DFT results

compound	space group	system	functional	remark	result
Sr3Nb3Mo4S14F3	P-6	-	HSE06	-	theoretical lowest direct bandgap 1.73 eV
Be$_{5}$Cu$_{5}$Pt$_{2}$	P4/nmm	-	r2SCAN	-	magnetic moment per atom 0.00 μB per atom
Al$_{6}$As$_{4}$Ga$_{3}$Sb$_{5}$	C2	-	r²SCAN+rVV10	-	theoretical band-gap energy 1.40 eV
As$_{4}$Mg$_{10}$Si$_{3}$Sr$_{2}$	P-3m1	temperature: 300	Boltzmann equation in PET-MAD, on a structure that the potential relaxed and DFT didn't	-	average phonon thermal conductivity at 300 K from Boltzmann transport with an ML potential 4.55 W/(m·K); lattice thermal conductivity (LTC) along the highest-LTC direction, MLFF-based BTE, 300 K 5.33 W/(m·K); κ$_{L}$ along the lowest-κ direction at 300 K (MLIP, BTE) 2.99 W/(m·K); ratio of largest to smallest principal lattice thermal conductivity at 300 K from the phonon Boltzmann equation with a machine-learnt potential 1.78; isotropic average of κ$_{l}$ at 300 K in the absence of isotopic disorder (MLFF-based Boltzmann transport calculation) 4.69 W/(m·K); MLIP-predicted mean relative line width of the phonon modes at 300 K from the Peierls-Boltzmann equation 1.28 %
BaK$_{2}$NiO$_{3}$	P4/mmm	-	r²SCAN+U	-	compression modulus 49 GPa
Li$_{2}$MgSe$_{2}$	R3m	-	r²SCAN+rVV10	-	density ρ 3.24 g cm⁻³; ΔE vs. competing phases 49 meV/atom; E$_{coh}$ per atom 3.48 eV atom⁻¹
Cu$_{2}$SeSiTe$_{2}$	Cmc2$_{1}$	-	r2SCAN	-	volume 24.1 Å³ per atom
AgCuP$_{4}$	P2$_{1}$	temperature: 600, carriers: holes, doping: 19	r2SCAN	-	best-to-worst-axis S²σ ratio at 600 K from AMSET, at the hole concentration that maximises the best-axis S²σ 1.7; dimensionless figure of merit at 600 K, optimized over hole concentration, for an assumed phonon thermal conductivity 2.56; valence-band deformation potential 2.7 eV; optical dielectric constant (AMSET input) 13.7; static permittivity entered in the AMSET transport calculation 14.3; effective POP energy 15 meV
Sb$_{3}$Se$_{6}$Y	P2$_{1}$/c	-	r²SCANh	-	magnetic moment per atom 0.00 μB per atom
AlF$_{6}$NOZn	Pnma	element: N, hole: whole	r²SCAN, with a whole hole	-	energy of the first inflection in the nitrogen K-edge XANES in the full core-hole (FCH) approximation 401.5 eV; position of the first N K-edge XANES peak (full core hole) 401.8 eV; full-core-hole (FCH) N 1s photoabsorption cross section at the lowest-energy peak 16.508 Mb; position of the nitrogen K-edge absorption maximum in the full core-hole (FCH) approximation 401.8 eV
LaCu2O4	Cmmm	(102) surface	r2SCAN	-	work function 4.59 eV
BaGaZn	P-6m2	-	r2SCAN	the magnetic order is undecided	maximum local magnetic moment 0.05 Bohr magnetons; saturation magnetic polarisation J$_{s}$ 0.03 T; abs(P(E$_{F}$)) 43 %
Gd$_{9}$O$_{28}$TaTi$_{6}$	P1	-	r2SCAN	the magnetic order is undecided	magnetic moment per atom 0.16 μB per atom
AlCNSi	P3m1	-	r²SCAN+rVV10	-	elastic shear modulus 157 GPa; Young's modulus 380 GPa
half-Heusler MgPtSn	-	-	r2SCAN	-	plasma energy (minimum over polarisation directions) 7.36 eV; second-largest principal plasma energy ħω_p as a fraction of the largest 1; planar-surface α$_{s}$ 24 %; luminous transmittance in daylight (10 nm film) 61 %; plasmonic quality factor −ε$_{1}$/ε$_{2}$ at 633 nm 3.04; R(633 nm) 85 %
La$_{2}$Os$_{3}$Ru	R-3m	-	r²SCAN+rVV10	-	E$_{f}$ -0.05 eV atom⁻¹